{"formula": "HCl-dosed hydroxylated m-ZrO2(-111), 4.5 bridging OH/nm² before dosing and 3.0 HCl/nm² adsorbed", "case": "1.33 nm² cell", "xc": "r2SCAN+rVV10", "remark": "a rebuilt layer, which a real surface needn't reach; from a provisional projection", "mean Cl-Zr ICOHP (added Cl bonded to 1 Zr) [eV]": -3.06, "mean Cl-Zr bond order ICOBI (added Cl bonded to 1 Zr)": 0.49}